{"compound": "Tl2Ca3Br8", "space_group": "C2/m", "method": "r2SCAN+rVV10", "shortest Ca–Br distance [Å]": 2.85, "shortest Tl–Br distance [Å]": 3.23}
{"compound": "YVN2", "space_group": "P63/mmc", "method": "r²SCAN", "shortest V–N distance [Å]": 2.16, "shortest Y–N distance [Å]": 2.33}